| Formula | Case | Functional | Remark | ΔrE [eV] | Energy of reaction to the product, lowest-energy site found [eV] |
|---|---|---|---|---|---|
| unpassivated Ru(0001) surface | reaction Ti(NMe2)3* → Ti(NMe2)2* + NMe2* (further dissociation; following Ti(NMe2)4 → Ti(NMe2)3* + NMe2*; the grafted Ti is bonded to three Ru of the surface), surface supercell of 1.01 nm² | r2SCAN+rVV10 | not checked against measurements | 0.58 | 0.28 |